compound & space group & case & theory & remark & result \\
\hline
H/Si(110) (H-capped everywhere but the reacting site) & - & gain peak (mostly the symmetric C-H stretch of CH3 bonded to Si) in the infrared difference spectrum (after less before, reacting groups only, field normal to the surface, 20 cm-1 line width) of the step SiH3CH3(g) → SiH3* + CH3* (at two bonded surface atoms (bare Si and bare Si)), 1.3 nm² per periodic cell & r2SCAN+rVV10 & the product may have lower forms & vibrational frequency in the harmonic approximation 3016 1/cm \\
a-In-Zn-O (cation ratio In:Zn = 5:1) & - & In atom (neighbours O at 2.07, 2.08, 2.12, 2.19 and 2.28 Å; nearest metal In at 3.18 Å; 2.79 Å from the defect) at interstitial H (charge +1; as a hydroxyl; nearest metals In at 2.4 Å, In at 2.6 Å, Zn at 2.8 Å, In at 2.8 Å and In at 2.8 Å) & r2SCAN meta-GGA & not checked against measurements; a learned potential made the glass; without the cell's charged background, about 0.2 eV higher per unit of positive charge; with the core hole its sign may differ & initial-state In 1s core-level binding energy shift relative to the In average in the defect-free film 0.41 eV; initial-state In 1s core-level shift (CLS) from the same atom's binding energy in the pristine structure 0.47 eV \\
amorphous Ga-Zn oxide (Ga:Zn = 1:2) & - & O atom (neighbours Zn at 1.97 Å (which has 4 O), Ga at 1.99 Å (4 O), Zn at 2.02 Å (4 O), Zn at 2.03 Å (4 O); 3.78 Å from the defect) at an O vacancy with one H 4.0 Å away (charge -1; as H on metal; the missing O was bonded to 1 Ga and 2 Zn; the metals nearest to the vacant site are Zn at 1.4 Å, Zn at 1.7 Å, Ga at 2.1 Å, Ga at 3.1 Å and Zn at 3.2 Å) & HSE06 on r2SCAN geometries & such values missed their lab check; a learned potential made the glass; metals trap two of the electrons, and in HSE06 such forms are almost never as stable as charge +1 & ¹⁷O QCC (C_Q) 2.06 MHz; asymmetry parameter η of the electric field gradient tensor 0.70 \\
surface reaction MoOF$_{4}$_ads → MoOF$_{3}$_ads + F_ads on Mo(110) with 10.7 × 10¹⁴ cm⁻² of preadsorbed F & - & slab cell with a surface area of 1.12 nm² & optB88-vdW//rev-vdW-DF2 & the same calculation in rev-vdW-DF2 missed its lab check on clean surfaces' barriers; the layer rearranges into a higher form than its reference, and a lower one may exist; an adsorbed state may be short-lived; the layer has a lower arrangement that the search missed & intrinsic activation energy of the surface step, from the adsorbed reactant 0.17 eV \\
monoclinic HfO$_{2}$, space group P21/c, with Sc on 6.25% and P on 6.25% of cation sites & - & fully relaxed Hf$_{28}$Sc$_{2}$P$_{2}$O$_{64}$ supercell, one special quasi-random structure & r2SCAN+rVV10 & - & cell angle beta 100.2 °; average volume per cation 34.55 Å³ \\
polar orthorhombic ZrO$_{2}$ (space group Pca2_1) with 6.25% of the cations replaced by La and 3.12% of the anions replaced by Cl & - & zero stress, single Zr$_{30}$La$_{2}$O$_{62}$Cl$_{2}$ SQS, single domain, axis 1 ∥ long axis, axis 3 ∥ P (fluorite reference) & r2SCAN meta-GGA & not checked against measurements & piezoelectric coefficient e$_{33}$ -1.75 C/m2; piezoelectric coefficient e$_{31}$ -2.08 C/m2; piezoelectric coefficient e$_{32}$ -1.93 C/m2; piezoelectric coefficient e$_{15}$ -0.32 C/m2; piezoelectric coefficient e$_{24}$ 0.64 C/m2 \\
rhombohedral LaAlO$_{3}$ & - & pair made of a nitrogen dopant on an oxygen site and a magnesium dopant on an aluminum site, C1 geometry, q = +2 & HSE06 at r2SCAN's lattice & - & ⟨d(N–O)⟩ over 2 O neighbors of the defect N 1.455 Å \\
a-In-Ga-O (cation ratio In:Ga = 2:1) & - & In atom (bonded to 5 O; to 6 O without the defect; 2.23 Å from the defect) at an O vacancy (charge +2; the missing O was bonded to 2 In and 2 Ga; nearest metals In at 2.1 Å, Ga at 2.2 Å, In at 2.2 Å, Ga at 2.5 Å and Ga at 3.7 Å) & HSE06 on r2SCAN geometries & such values missed their lab check, which had only other elements; a learned potential made the glass; the sign means little, as η is near 1 & QCC C_Q for In-115 274 MHz \\
SiH$_{2}$Cl$_{2}$ adsorbate on the Si-terminated (011) surface of IrSi (axis setting b < a < c) precovered with 5.1 F atoms per nm² & - & slab cell with a surface area of 1.57 nm² & rev-vdW-DF2 & it may split as it lands & adsorbate net charge from Bader charge analysis 0.15 e; Δφ on adsorption -0.35 eV; highest adsorbate normal-mode frequency (harmonic approximation) 2251 1/cm \\
a-InGaZnO$_{4}$ (low density, 4.75 g/cc) & - & Zn atom (bonded to 4 O; 3.97 Å from the defect) at an O vacancy (charge +2; the missing O was bonded to 2 In and 1 Ga; nearest metals Ga at 2.1 Å, In at 2.3 Å, In at 3.2 Å, In at 3.2 Å and Zn at 4.0 Å) & HSE06 on r2SCAN geometries & such values missed their lab check; a learned potential made the glass; includes a lasting rearrangement of the glass; the sign means little, as η is near 1 & ⁶⁷Zn quadrupole coupling constant (C_Q) -24.0 MHz \\
ordered Hf$_{0.5}$Zr$_{0.5}$O$_{2}$ & Pc & pair made of a tantalum dopant on a hafnium site and a fluorine dopant on an oxygen site, polar orthorhombic phase, Hf and Zr in alternate (001) planes, charge -1, spin 1/2, on the O site with 2 Hf and 2 Zr at a mean 2.19 Å, about C1 symmetry, nucleus: Hf with 7 O at 2.09 to 2.29 Å, 3.32 Å from the atom with the most spin & PBEsol on HSE06 geometries & this charge is never the stable one & local spin population from Voronoi analysis 0.041 electrons \\
polar orthorhombic (Pca21) Hf$_{0.5}$Zr$_{0.5}$O$_{2}$ with Sn on 6.25% of the cation sites & - & (001) thin film, in-plane biaxial strain 0%, one Hf$_{15}$Zr$_{15}$Sn$_{2}$O$_{64}$ quasirandom supercell, homogeneous ferroelectric switching with the path passing through the tetragonal polymorph & r2SCAN meta-GGA & not checked against measurements & barrier height for polarization switching 59.2 meV per formula unit; energy of the switched state referenced to the as-built state, dopants staying on the same sites 1.5 meV per formula unit; P$_{sp}$ (half the switching charge along c) 49.6 μC/cm² \\
otherwise unpassivated Ge(001)-(2×1) & - & reaction SH* → S* + H* (decomposition of an adsorbed fragment; the group's H moves to a surface Ge atom that is bonded to its site, and its S atom bonds to a surface Ge atom that is two bonds from its site) at neighbouring atoms of two dimers in one row (Ge-SH and Ge-H), in-plane supercell area 2.56 nm² & transition-state theory on r2SCAN+rVV10 & this method missed its lab check on barriers; a state with two lone dangling bonds may have a lower, spin-polarized form & log10 k (k in s⁻¹) at 300 °C 2.9; log10 k (k in s⁻¹) at 400 °C 4.3; log10 k (k in s⁻¹) at 500 °C 5.3 \\
a single Pb adatom on Cu(110) & - & - & r2SCAN+rVV10 & this method missed its lab check on barriers & lowest hopping diffusion barrier 0.211 eV; hopping diffusion barrier E$_{hop}$ along the next-easiest direction after the easiest 1.072 eV; energy barrier for the exchange mechanism with a surface atom 0.429 eV \\
amorphous In-Ga-Zn-O (In:Ga:Zn = 1:3:2) & - & Zn atom (bonded to 4 O at 1.92 to 2.11 Å), sample 6, generated by quenching, no defect introduced & HSE06 on r2SCAN geometries & such values missed their lab check; a learned potential made the glass & ⁶⁷Zn quadrupole coupling constant (C_Q) 19.9 MHz \\
gas-phase ligand-exchange reaction Si(CH$_{2}$CH$_{3}$)$_{3}$(CH$_{3}$) + Zn(C$_{2}$H$_{5}$)$_{2}$ → Si(CH$_{2}$CH$_{3}$)$_{4}$ + Zn(C$_{2}$H$_{5}$)(CH$_{3}$) & - & - & ωB97X-D3(BJ) & - & d(Si–C) of the new bond in the first product 1.88 Å; MBO of the newly formed Si–C bond in product 1 1.09; Hirshfeld partial charge on the Si atom of the first product 0.37 e; length of the newly formed Zn–C bond in the second product 1.94 Å; Zn–C Mayer bond order in the second product (new bond) 1.01; net charge on Zn in the second product from Hirshfeld population analysis 0.48 e \\
bare h-La$_{2}$O$_{3}$(0001) & - & O atom (bonded to Ru, and to La of the surface; one of 3 alike) of intact adsorbed RuO4, coverage = 0.83/nm2 & HSE06 ΔSCF on r2SCAN+rVV10 geometries & its lab check passed, but had no case like this; a little less sure, as it converged slowly & binding energy E$_{b}$ of the oxygen 1s level with respect to the vacuum level of the surface without adsorbates (calibrated to one measured line) 535.45 eV \\
zircon-type HfSiO$_{4}$ & - & pair made of a vacancy on the oxygen sublattice and a titanium dopant on a hafnium site, charge +1, spin 1/2, about Cs symmetry, nucleus: O with 1 Si at 1.62 Å, 1 Hf at 2.09 Å and 1 Ti at 2.16 Å, 2.16 Å from the atom with the most spin, mean of 2 alike & HSE06 hybrid DFT & - & ¹⁷O Fermi contact term 1.38 MHz; anisotropic ¹⁷O hyperfine coupling constant b (A∥ = a + 2b) -1.61 MHz; local spin population from Voronoi analysis 0.008 electrons \\
NiSi$_{2}$ & Fm-3m & lithium dopant on a silicon site & RPBE on r2SCAN geometries & not checked against measurements; may not be converged with the cell's size & heat of solution of lithium (references: bulk Li and bulk Si) -0.78 eV \\
hexagonal GeO$_{2}$ & - & interstitial zirconium (Zr$_{i}$) diffusion, path: the lowest for long-range travel along one line, charge +2 & DFT (PBEsol) & not checked against measurements & barrier height for migration 1.88 eV; volume of migration, defined as +∂E$_{m}$/∂p -2.6 Å³; slope of migration energy vs. tensile biaxial strain in the (001) plane 59 meV/%; lower limit over orientations of the slope of hopping barrier versus tensile strain, uniaxial loading along [100] -15 meV/%; highest change in migration barrier per unit tensile strain over all orientations, uniaxial stress along [100] 52 meV/% \\
initially bare α-quartz SiO2(0001), closed by siloxane bridges, then modified (added HF: 4.9 per nm²) & - & recoil ejection of SiF2 from the surface, kick along the outward normal to the group SiF2 as a whole, which has 2 Si-O bonds to the surface and whose Si lies 1.34 Å below the highest atom, 1.44 nm² cell at 0 K & RPBE on r2SCAN geometries & not checked against measurements & neutral SiF$_{2}$ removal energy at frozen geometry 9.20 eV \\
single interstitial Mo atom in a-Y$_{2}$O$_{3}$ & - & charge state +4, E$_{F}$ at midgap, averaged over the lowest-energy site of each cell & r2SCAN meta-GGA & not checked against measurements; a learned potential made the glass; the glass settled further in some cells & dissolution energy relative to bulk Mo 0.78 eV; E$_{sol}$ (ref. free Mo atom) -4.83 eV \\
clean C54-TiSi$_{2}$(001) & - & Ti atom (bonded to 4 F, and to 2 Si of the surface) of intact adsorbed TiF4, coverage = 0.64/nm2 & PBEsol ΔSCF on r2SCAN+rVV10 geometries & its lab check passed, but had no case like this; the thin slab distorts; the surface is metastable, as it has a lower form; its calibration, in a metal, may not carry over; less sure for a transition metal in a compound & E$_{B}$(Ti 2p3/2) (E$_{F}$ = 0, calibrated to one experimental line) 455.56 eV \\
aqueous cleavage of the Si-O bond of Si(OSiH3)2(SiH3)-OSiH3 (a cluster model of silicon's native oxide) by HF with H3O⁺ & - & with 3 extra water molecules treated explicitly, 1 mol L⁻¹ preassembled etchant, via an associative pathway & ωB97M-V/SMD//B3LYP-D4 & this method missed its lab check & ΔE$_{el}$(separated reactants → reactant complex) -35.3 kJ mol⁻¹ \\
gaseous Ti(N(CH3)2)3(SiHCl2) & - & - & ωB97X-D3(BJ) & - & permanent electric dipole moment (μ) 5.29 D \\
CuAu-ordered Ga$_{0.5}$Al$_{0.5}$As & P-4m2 & manganese interstitial, ordered phase of the alloy & HSE06 hybrid DFT & a lower state may be missing; less sure for a partly filled d or f shell; this method missed its lab check & (+/2+) CTL above the VBM 1.24 eV; (+/2+) CTL below the CBM 0.60 eV \\
Al substitution for Hf at the (101) twin boundary in m-HfO$_{2}$ & - & defect charge -1, 1 atom per 0.82 nm² of GB plane & DFT (PBEsol) & not checked against measurements; no finite-size charge correction & segregation energy at the most stable site, relative to a substitutional site in bulk HfO$_{2}$ (negative = favorable segregation) -0.55 eV \\
V$_{2}$AlC & P6$_{3}$/mmc & interstitial tantalum (Ta$_{i}$) diffusion & r2SCAN meta-GGA & - & magnetic moment of Ta at the transition state 0 Bohr magnetons; transition-state relaxation volume 22.6 Å³; shortest Ta–Al separation in the transition-state geometry 2.43 Å; shortest Ta–V separation in the transition-state geometry 2.50 Å \\
AlN & P63mc & interstitial O at the perfect basal screw dislocation, Burgers vector 1/3⟨11-20⟩, line along ⟨11-20⟩, core structure: shuffle set, in the middle of a six-membered ring, one defect per 12.4 Å of line & r2SCAN meta-GGA & - & nearest-neighbor distance of O at the dislocation core, charge state 0 1.79 Å; q_Löwdin(O) at the dislocation core, defect charge q = 0 -0.80 e; distance of the lowest-energy site from the dislocation core centre, charge state 0 1.7 Å; excess Voronoi cell volume in the defect-free core at its preferred segregation site (charge state 0) 1.9 % \\
amorphous In-Ga-Zn-O (In:Ga:Zn = 1:1:2) & - & O atom (bonded to 3 Zn; to 1 In and 3 Zn without the defect; 3.37 Å from the defect) at an O vacancy (charge 0; the missing O was bonded to 1 Ga and 3 Zn; nearest metals Ga at 1.4 Å, Zn at 1.7 Å, Zn at 1.7 Å, Zn at 2.3 Å and Zn at 3.3 Å) & LAK on r2SCAN geometries & such values missed their lab check; a learned potential made the glass; the sign means little, as η is near 1 & ¹⁷O QCC (C_Q) -1.67 MHz \\
Ta2AlC & P63/mmc & Ca migration by the vacancy mechanism, starting from Ca on Al's site and a vacancy of Al, whose lowest pair has Ca moved to Ta's site & optB86b-vdW on r2SCAN geometries & not checked against measurements; the host rearranges differently round the pair and the lone vacancy & solute–vacancy binding enthalpy at 0 K (positive when the pair is bound) 0.04 eV \\
reaction Ru(Cp)* → Ru* + (Cp)* on Ru(10-15) & - & - & harmonic transition-state theory on optB88-vdW//rev-vdW-DF2 & the same calculation in rev-vdW-DF2 missed its lab check on barriers; an adsorbate's ring lies on the surface, and has nearly left its metal & lg(k$_{fwd}$/s⁻¹) at 200 °C 2.6; lg(k$_{fwd}$/s⁻¹) at 300 °C 4.4; lg(k$_{fwd}$/s⁻¹) at 400 °C 5.8 \\